formula & symmetry & case & functional & remark & result \\
\hline
Pt8Ag (0001) & P-31m, #162 & film 6.8 angstroms in thickness & HSE06 hybrid DFT & - & theoretical band gap 0.00 eV \\
SrGeSe3 (001) & C2/m, #12 & film 9.4 angstroms in thickness & DFT-LDA & doubtful: it includes the strain energy of another functional's geometry & surface energy 0.31 J/m2 \\
Al5P4As & Cm & (010) surface, 3.9 Å film & r²SCAN+D4 & doubtful: it includes the strain energy of another functional's geometry & surface energy 0.89 J/m2 \\
Zr3TaSe8 & - & V_Se[0] (site 1 of 4) in a sheet, supercell size: 36 atoms, reference: pure elements & r2SCAN meta-GGA & - & formation energy 2.70 eV \\
Y5Ir2 & P-1 & Cu substituting for Ir, 1 in 8 & HSE06 hybrid DFT & - & substitution energy 2.17 eV \\
YHfSb (100) & P4/nmm, #129 & film 8.5 angstroms in thickness & r²SCAN+rVV10 & - & work function 3.79 eV \\
Pt3SeTe5 & P31m, #157 & Te_Pt[0], supercell size: 27 atoms, reference: pure elements & SOGGA & doubtful: it relaxed to a cell whose proportions differ from the given one's by over 8% & formation energy 1.96 eV \\
SnPt2SSe5 & P3m1 & neutral Se vacancy (site 3 of 5), 36-atom cell, from the pure elements & r²SCAN+D3(BJ) & - & formation energy 1.63 eV \\
Hf4InGaN2 & P-6m2, #187 & - & r²SCAN+rVV10 & - & density of states within about 0.4 eV of the Fermi level 0.314 states/eV per atom \\
ThOHCl & R-3m, #166 & V_Cl[0], supercell size: 32 atoms, reference: pure elements & HSE06+D3(BJ) & doubtful: it includes the strain energy of another functional's geometry & formation energy 4.71 eV \\
Zr3Co2PdAl3 (10-10) & P-62m, #189 & film 18.0 angstroms in thickness & DFT (PBEsol) & - & density of states within about 0.2 eV of the Fermi level 0.721 states/eV per atom \\
BaMnPF & P4/nmm, #129 & Mn_P[0], calculated in a cell of 32 atoms & DFT (PBEsol) & - & mean outward shift of the defect site's first shell of neighbours 0.082 Å; largest shift of a host atom 0.084 Å \\